DFT results

Crystal & Symmetry & Case & Theory & Remark & Result \\
\hline
Ru$_{2}$Cl$_{5}$I & Amm2 & platinum substitutional on ruthenium, 1 in 8 & HSE06 & doubtful: it includes the strain energy of another functional's geometry & ΔE$_{sub}$ 0.52 eV \\
CmCl$_{3}$ & P6$_{3}$/m & (10$\bar{1}$0)-oriented surface, 12.7 Å film & HSE12 & - & largest local magnetic moment (spin contribution) 6.793 μB \\